We ran PBEsol on diffusion of the Al vacancy along the Σ7 (321)[-111] symmetric tilt grain boundary in CsCl-type RuAl (remark: not checked against measurements; not relaxed in its magnetic state) and found that its migration barrier in the easiest direction minus the bulk's is 0.07 eV and its migration barrier in the easiest direction minus the bulk's, plus the segregation energy is -1.51 eV.
We ran rev-vdW-DF2 on diffusion of the Ti self-interstitial along the coincidence interface of C54 TiSi2(001) with two sheets of graphene (matched at 1:4 surface cells, rotated by 0.1°, graphene strained by -2.8% and -3.4%, with a the shortest axis and c the longest) (remark: the same calculation in r2SCAN missed its lab check; an idealized interface; the defect's lowest form includes an antisite, and might come apart; a path might leave an antisite behind) and found that its migration barrier in the easiest direction minus the bulk's is 1.35 eV and its migration barrier in the easiest direction minus the bulk's, plus the segregation energy is -2.12 eV.
We ran RPBE on diffusion of the Si self-interstitial along the coincidence interface of B20 CoSi(001) with Ti-terminated TiN(111) (matched at 6:15 surface cells, rotated by 0°, TiN strained by 1.5% and -2.4%) (remark: the same calculation in r2SCAN missed its lab check; an idealized interface; not relaxed in its magnetic state; the defect's lowest form includes an antisite, and might come apart; the interface was relaxed in a higher electronic state) and found that its migration barrier in the easiest direction minus the bulk's is 1.11 eV and its migration barrier in the easiest direction minus the bulk's, plus the segregation energy is -3.19 eV.
We ran RPBE on diffusion of the Si self-interstitial along the coincidence interface of B20 CoSi(001) with Ru(0001) (matched at 5:15 surface cells, rotated by 11.6°, Ru strained by 2.5% and -1.4%) (remark: the same calculation in r2SCAN missed its lab check; an idealized interface; not relaxed in its magnetic state; the defect's lowest form includes an antisite, and might come apart; the interface was relaxed in a higher electronic state) and found that its migration barrier in the easiest direction minus the bulk's is 1.13 eV and its migration barrier in the easiest direction minus the bulk's, plus the segregation energy is -3.51 eV.
When diffusion of the Si self-interstitial along the Σ11 (113)[1-10] symmetric tilt grain boundary in fluorite NiSi2 is calculated with RPBE (remark: not checked against measurements; the defect's lowest form includes an antisite, and might come apart), the migration barrier in the easiest direction minus the bulk's is 0.19 eV and the migration barrier in the easiest direction minus the bulk's, plus the segregation energy is -2.64 eV.
When diffusion of the Al self-interstitial along the coincidence interface of RuAl(110) with Ti-terminated TiN(111) (matched at 13:21 surface cells, rotated by 11.3°, TiN strained by 1.7% and -1.2%) is calculated with r2SCAN (remark: this method missed its lab check; an idealized interface; the defect's lowest form includes an antisite, and might come apart; may depend on the cell's width; a path might leave an antisite behind), the migration barrier in the easiest direction minus the bulk's is 0.62 eV and the migration barrier in the easiest direction minus the bulk's, plus the segregation energy is -0.85 eV.
When diffusion of the Si self-interstitial along the coincidence interface of Si-terminated NiSi2(111) with Si-terminated 3C-SiC(111) (matched at 9:13 surface cells, rotated by 13.9°, SiC strained by 2.9% and 2.9%) is calculated with PBEsol (remark: the same calculation in r2SCAN missed its lab check; an idealized interface; a path might leave an antisite behind; the defect's lowest form includes an antisite, and might come apart), the migration barrier in the easiest direction minus the bulk's is 0.74 eV and the migration barrier in the easiest direction minus the bulk's, plus the segregation energy is -1.63 eV.